First-principles data

compound  system  theory  remark  log₁₀ gas permeability in mol·m/(m²·s·Pa), that cell, dilute limit, 200 °C  log₁₀ gas permeability in mol·m/(m²·s·Pa), that cell, dilute limit, 400 °C  log₁₀ gas permeability in mol·m/(m²·s·Pa), that cell, dilute limit, 900 °C
low-density amorphous SiO$_{2}$ network  one Kr atom, at one cell's bottleneck, in a ring of 9 Si and 9 O atoms, centred 2.58 Å from the nearest atom of the undisturbed glass, closest contact Kr to O 2.88 Å  transition-state theory on r²SCAN+rVV10  not checked against measurements; the glass is a bond-switching model; uncertain by an order of magnitude or more; a real film may be far more permeable  -16.0  -15.4  -14.6